Q: What does HSE06 hybrid DFT give for AlCrMnO₄ spinel (space group Imma)?
A: The calculated E_gap is 3.78 eV.

Task: estimate the HSE06 hybrid DFT result for Ge3Te2Se (space group P-3m1).
Answer: calculated E_gap 0.42 eV

Q: What does r2SCAN meta-GGA give for Ag₄CaGa₂Mg (space group R3̄m)?
A: The calculated E_gap is 0.00 eV.

Task: estimate the HSE06 hybrid DFT result for La₆N₂Sn₃ (space group I4/mmm).
Answer: calculated E_gap 0.00 eV